Simulation summary

HgPt2Te3 (P-3m1); r²SCAN+rVV10; formation energy -0.4 eV atom⁻¹